Crystal	Symmetry	Case	expt.	Method	Remark	Result
tetragonal tantalum niobium antimonide (TaNb4Sb4)	I4/m, No. 87	-	-	r2SCAN, for its lowest face	-	surface energy 0.75 J/m²; work function 4.14 eV
cubic ordered Mg0.75Zn0.25O	Pm-3m, No. 221	-	-	HSE	-	theoretical band gap 4.21 eV
HoGa2	P6/mmm	(10-11) surface	-	r²SCAN	-	work function 4.16 eV
In2AlN3	Cmc21	interstitial Li	-	r²SCAN	-	volume that one added Li atom takes up 8.5 Å³; change of the cell's net moment with one Li atom added 0.00 μB
tetragonal lutetium aluminum carbide (Lu6Al2C)	P4/mmm, No. 123	-	-	r2SCAN+rVV10	-	volume 22.5 Å³/atom
rocksalt cobalt(II) oxide	-	-	ordered moment 3.8 μB (NaCl type, for Co, extrapolated to 0 K)	r2SCAN+rVV10	-	largest atomic moment 2.50 μB; magnetisation 0.00 T
orthorhombic Y2Ir2Ga intermetallic	Immm, No. 71	-	-	r²SCAN	-	net magnetic moment 0.00 μB/atom
Y5GeTe4	I4/m	(001) surface	-	r²SCAN	on (001), N next to Y, H to Ge and Y	barrier to splitting adsorbed NH3 in r2SCAN 1.22 eV; barrier to splitting gaseous NH3 in r2SCAN 0.19 eV; transition-state energy for splitting NH3 in r2SCAN 0.188 eV